Calculated properties

With r2SCAN, we obtain for Cu2PbSeS2 in Cc a B_0 of 63 GPa. With LDA, we obtain for Mg2CoCuO6 in R3 (using the Mg2IrCuO6 cell parameters) a DOS within ~0.2 eV of E_F of 0.854 states/eV per atom, a DOS spin polarization near E_F of -6.19 % and a maximum site-projected spin moment of 1.095 μB. Calculations on ZnGaSnAs3 in Imm2 with BEEF-vdW yield a formation energy per atom of -0.21 eV atom⁻¹. With revTPSS, we obtain for Sc4N2Se3 in C2/m (remark: doubtful: it includes the strain energy of another functional's geometry) a formation energy per atom of -1.80 eV atom⁻¹.